At the PBEsol level, monoclinic PbHgSn2SeS3 in #8 shows a ρ_calc of 7.019 g/cc, an average nearest-neighbour interatomic distance of 2.766 Å, a cell length a of 13.57 Å, a b-axis lattice constant of 4.057 Å, a cell length c of 7.101 Å and a conventional unit-cell parameter β of 96.85 °.
According to PBEsol, monoclinic intermetallic TiV3Mn4 in #12 has a ρ_calc of 7.453 g/cc, an average nearest-neighbour interatomic distance of 2.444 Å, a cell length a of 8.114 Å, a b-axis lattice constant of 5.720 Å, a cell length c of 9.035 Å and a conventional unit-cell parameter β of 116.7 °.